First-principles data

formula & symmetry & method & bulk modulus B0 [GPa] \\
\hline
ZrTe5 & Cmcm & r²SCAN+rVV10 & 25 \\
V2MnCo3Ga2 & Pn-3m & DFT-r2SCAN & 177 \\
La3GeS2 & P-3m1 & r²SCAN+rVV10 & 72 \\
Sr3Ca & P4/mmm & DFT-r2SCAN & 13 \\
Ca3LaGa2 & Pmc21 & DFT-r2SCAN & 33 \\
Zr3RuRh2Ga3 & P-62m & DFT-r2SCAN & 165 \\
Co2HfGe & Fm-3m & DFT-r2SCAN & 190 \\
Sc3PdAl2 & P4/mmm & DFT-r2SCAN & 92 \\
Ag2GeTe2Se & Cmc21 & r²SCAN+rVV10 & 48 \\
C12H12Cl2CuN4O10 & P-1 & r²SCAN+rVV10 & 17 \\
La3Ag & P4/mmm & DFT-r2SCAN & 29 \\
Ba2Ca3Pt2 & C2/m & DFT-r2SCAN & 20 \\
AgAuF6 & R-3 & DFT-r2SCAN & 8 \\
Ba3Si23 & Pm-3n & DFT-r2SCAN & 84 \\
CaCuZnAl & R3m & DFT-r2SCAN & 58 \\
AgNiIrF6 & P-31c & r²SCAN+U & 57 \\